compound; case; functional; remark; result
amorphous In-Ga-Zn oxide (In:Ga:Zn = 1:3:6); Zn atom (bonded to 4 O at 1.94 to 2.02 Å), defect-free, quenched sample 5; LAK on r2SCAN geometries; "such values missed their lab check; a learned potential made the glass"; quadrupole coupling C_Q of ⁶⁷Zn 18.7 MHz
amorphous Ga-Zn-O with Ga:Zn = 1:2; "Zn atom (bonded to 4 O; to 5 O without the defect; 3.76 Å from the defect) at an O vacancy holding one H (charge -1; as H on metal; the missing O was bonded to 1 Ga and 3 Zn; nearest metals Zn at 1.3 Å, Ga at 1.7 Å, Zn at 2.0 Å, Zn at 2.1 Å and Zn at 3.2 Å)"; r2SCAN; "such values missed their lab check; a learned potential made the glass; it may ionize in a larger cell; metals trap two of the electrons, and in HSE06 such forms are almost never as stable as charge +1"; "quadrupole coupling C_Q of ⁶⁷Zn -33.1 MHz; field-gradient asymmetry η 0.50"
amorphous In-Zn-O with In:Zn = 1:3; Zn atom (bonded to 4 O at 1.96 to 2.08 Å) (the lower in coupling of 2 such), melt-quench model no. 5, without defects; r2SCAN with semicore states; "such values missed their lab check; a learned potential made the glass"; quadrupole coupling C_Q of ⁶⁷Zn 18.5 MHz
amorphous Ga-Zn oxide (Ga:Zn = 1:1); "Zn atom (bonded to 4 O; 3.86 Å from the defect) at interstitial H (charge -1; as H on metal; nearest metals Zn at 1.7 Å, Zn at 1.8 Å, Zn at 2.3 Å, Zn at 2.4 Å and Zn at 2.7 Å)"; HSE06 on r2SCAN geometries; "such values missed their lab check; a learned potential made the glass; usually not the lowest form at this charge; includes a lasting rearrangement of the glass"; quadrupole coupling C_Q of ⁶⁷Zn -23.9 MHz
amorphous multicomponent oxide with In, Ga and Zn cations in a mole ratio of 1:4:1; "Zn atom (bonded to 5 O; 3.51 Å from the defect) at an O vacancy holding one H (charge -1; as H on metal; the missing O was bonded to 2 Ga and 1 Zn; nearest metals Ga at 1.5 Å, Ga at 1.5 Å, Zn at 2.1 Å, Zn at 3.5 Å and Zn at 3.6 Å)"; r2SCAN; "such values missed their lab check; a learned potential made the glass; metals trap two of the electrons, and in HSE06 such forms are almost never as stable as charge +1"; "quadrupole coupling C_Q of ⁶⁷Zn 22.2 MHz; field-gradient asymmetry η 0.36"
amorphous In-Ga-Zn oxide (In:Ga:Zn = 4:1:1); "Zn atom (bonded to 3 O; to 4 O without the defect; 2.50 Å from the defect) at an O vacancy holding one H (charge +1; as H on metal; the missing O was bonded to 2 In, 1 Ga and 1 Zn; nearest metals Ga at 1.9 Å, In at 2.3 Å, Zn at 2.5 Å, In at 2.7 Å and In at 3.9 Å)"; LAK on r2SCAN geometries; "such values missed their lab check; a learned potential made the glass; the sign means little, as η is near 1"; quadrupole coupling C_Q of ⁶⁷Zn 46.0 MHz
amorphous Ga-Zn oxide (Ga:Zn = 1:5); "Zn atom (bonded to 5 O; 3.92 Å from the defect) at an O vacancy holding two H (charge 0; as two H on metals; the missing O was bonded to 1 Ga and 3 Zn; nearest metals Ga at 1.6 Å, Zn at 2.1 Å, Zn at 2.2 Å, Zn at 3.0 Å and Zn at 3.5 Å)"; r2SCAN; "such values missed their lab check; a learned potential made the glass; includes a lasting rearrangement of the glass"; "quadrupole coupling C_Q of ⁶⁷Zn -20.6 MHz; field-gradient asymmetry η 0.50"
amorphous multicomponent oxide with In, Ga and Zn cations in a mole ratio of 2:3:1; "Zn atom (bonded to 4 O and 1 H; to 4 O without the defect; 2.03 Å from the defect) at an O vacancy holding one H (charge +1; as H on metal; the missing O was bonded to 2 Ga and 1 Zn; nearest metals Ga at 1.7 Å, Ga at 1.7 Å, Zn at 2.6 Å, Ga at 3.5 Å and Zn at 3.5 Å)"; r2SCAN; "such values missed their lab check; a learned potential made the glass; includes a lasting rearrangement of the glass"; "quadrupole coupling C_Q of ⁶⁷Zn -17.0 MHz; field-gradient asymmetry η 0.80"
amorphous multicomponent oxide with In, Ga and Zn cations in a mole ratio of 1:1:2; "Zn atom (bonded to 4 O; 3.79 Å from the defect) at an O vacancy holding one H (charge -1; as H on metal; the missing O was bonded to 1 In, 1 Ga and 1 Zn; nearest metals Ga at 1.7 Å, In at 2.2 Å, Zn at 2.4 Å, Zn at 3.1 Å and Zn at 3.2 Å)"; r2SCAN; "such values missed their lab check; a learned potential made the glass; it may ionize in a larger cell; metals trap two of the electrons, and in HSE06 such forms are almost never as stable as charge +1"; "quadrupole coupling C_Q of ⁶⁷Zn -9.6 MHz; field-gradient asymmetry η 0.55"
amorphous In-Zn-O with In:Zn = 1:5; "Zn atom (bonded to 4 O; 3.90 Å from the defect) at an O vacancy with one H 4.0 Å away (charge -1; as H on metal; the missing O was bonded to 4 Zn; the metals nearest to the vacant site are In at 1.9 Å, Zn at 2.0 Å, Zn at 2.0 Å, Zn at 2.0 Å and In at 3.2 Å)"; HSE06 on r2SCAN geometries; "such values missed their lab check; a learned potential made the glass; it may ionize in a larger cell; metals trap two of the electrons, and in HSE06 such forms are almost never as stable as charge +1"; quadrupole coupling C_Q of ⁶⁷Zn 33.2 MHz
amorphous InGaZnO4 cooled from the melt at 3 K/ps; "Zn atom (bonded to 4 O; 2.48 Å from the defect) at interstitial H (charge -1; as a hydroxyl; nearest metals Ga at 2.3 Å, Zn at 2.4 Å, Zn at 2.5 Å, Zn at 2.6 Å and In at 2.6 Å)"; HSE06 on r2SCAN geometries; "such values missed their lab check; a learned potential made the glass; it may ionize in a larger cell; metals trap two of the electrons, and in HSE06 such forms are almost never as stable as charge +1"; quadrupole coupling C_Q of ⁶⁷Zn -27.5 MHz
amorphous Ga-Zn-O with Ga:Zn = 2:1; "Zn atom (bonded to 4 O; 2.78 Å from the defect) at interstitial H (charge -1; as a hydroxyl; nearest metals Ga at 2.3 Å, Zn at 2.5 Å, Ga at 2.7 Å, Zn at 2.8 Å and Ga at 2.9 Å)"; r2SCAN; "such values missed their lab check; a learned potential made the glass; metals trap two of the electrons"; "quadrupole coupling C_Q of ⁶⁷Zn 30.7 MHz; field-gradient asymmetry η 0.64"